Simulation summary

compound  case  method  remark  initial-state O 1s core-level shift (CLS) from the mean O binding energy in the defect-free film [eV]  initial-state chemical shift of the O 1s XPS binding energy from the same atom's defect-free value [eV]
a-InGaZnO4 model prepared by cooling at 270 K/ps  O atom (bonded to 3 In and 1 Zn; 2.93 Å from the defect) at an O vacancy (charge 0; the missing O was bonded to 1 In, 1 Ga and 1 Zn; nearest metals Ga at 1.6 Å, In at 2.4 Å, Zn at 2.5 Å, Zn at 2.8 Å and In at 3.0 Å)  r2SCAN  not checked against measurements; a learned potential made the glass; it may ionize in a larger cell; with the core hole its sign may differ  0.13  0.12